| crystal | case | functional | remark | result |
|---|---|---|---|---|
| •N=Si2 center near the Si3N4 interface with polar Al0.25Ga0.75N surfaces | 3.4 Å inside the a-Si3N4 layer, measured from interface 2 with the N-face (000-1) of Al0.25Ga0.75N | TASK | one site in one model; the same calculation in HSE06 missed its lab check | (0/-1) charge transition level above the VBM of Al0.25Ga0.75N 1.62 eV |
| oxygen vacancy near the Al2O3/Al0.25Ga0.75N(0001) interface | 1.1 Å inside the a-Al2O3 layer, measured from interface 2 with the N-face (000-1) of Al0.25Ga0.75N | HISS | one site in one model; the glass itself may hold the carrier; the defect moves or rebonds away from this site; the same calculation in HSE06 missed its lab check | (0/-1) charge transition level above the VBM of Al0.25Ga0.75N 4.50 eV |
| threefold-coordinated N with a dangling bond (bonded to three Ga) near SiO2/Al0.25Ga0.75N interfaces on polar Al0.25Ga0.75N faces | N-face Al0.25Ga0.75N(000-1)/SiO2, interface no. 2, 1.1 Å on the Al0.25Ga0.75N side | HSE06 | one site in one model; this method failed its lab check on Si and SiC | (0/-1) charge transition level above the VBM of Al0.25Ga0.75N 1.94 eV; E_C − E_t (0/-1, Al0.25Ga0.75N) 1.78 eV; (0/-1) charge transition level above the VBM of amorphous SiO2 2.82 eV; trap depth below the conduction band of amorphous SiO2, 0/-1 transition 4.65 eV |